{"compound": "RuF5* → RuF4* + F* on Ru(0001) precovered with 4.9 C2H5/nm²", "system": "1.02 nm² surface supercell", "method": "rev-vdW-DF2", "remark": "this method missed its lab check on clean surfaces' barriers; the layer has a lower arrangement that the search missed; the search may have missed a lower arrangement of the layer; any barrier to entering the layer is left out; further bonds break past the saddle", "saddle-point energy with respect to the gaseous reactant [eV]": -4.15}
{"compound": "the reaction HCOOH* → HCOO* + H* on Rh(211) precovered with 1.7 (MeCp) per nm²", "system": "1.78 nm² cell", "method": "r2SCAN+rVV10//rev-vdW-DF2", "remark": "the same calculation in rev-vdW-DF2 missed its lab check on clean surfaces' barriers; the layer has a lower arrangement that the search missed; any barrier to entering the layer is left out; the slab's lower magnetic state isn't used", "saddle-point energy with respect to the gaseous reactant [eV]": -0.96}
{"compound": "the reaction MoOCl3* → MoCl3* + O* on Mo(110) precovered with 10.7 NH per nm²", "system": "1.12 nm² cell", "method": "optB88-vdW//rev-vdW-DF2", "remark": "the same calculation in rev-vdW-DF2 missed its lab check on clean surfaces' barriers; the layer rearranges into a higher form than its reference, and a lower one may exist; further bonds break past the saddle", "saddle-point energy with respect to the gaseous reactant [eV]": -1.64, "transition-state destabilisation relative to the clean surface, both energies referenced to the gas (positive = less stable) [eV]": 3.11}
{"compound": "Ir(hfac)(CO)2* → Ir(hfac)(CO)* + CO* on Ir(111) with 11.2 Al atoms nm⁻² preadsorbed", "system": "1.61 nm² cell, hfac: hexafluoroacetylacetonate", "method": "optB88-vdW//rev-vdW-DF2", "remark": "the same calculation in rev-vdW-DF2 missed its lab check on clean surfaces' barriers; the surface itself rearranges; the search may have missed a lower arrangement of the layer", "saddle-point energy with respect to the gaseous reactant [eV]": -5.09}